Simulation summary

r2SCAN gives B on Mg's site next to Ga on Mg's site in MgO in Fm-3m (charge 0, Cs symmetry) a mean distance from B to 2 O neighbours (for the defect's B) of 1.381 Å and a net spin moment of 0 μB.